Computed values

compound, case, theory, remark, transition level above valence band of ZnO (+2/0) [eV]
Sn on Zn's site near the interface of amorphous Al2O3 on ZnO(11-20), 2.3 angstroms inside the ZnO from interface 1, TASK, one site in one model; the same calculation in HSE06 missed its lab check, 1.82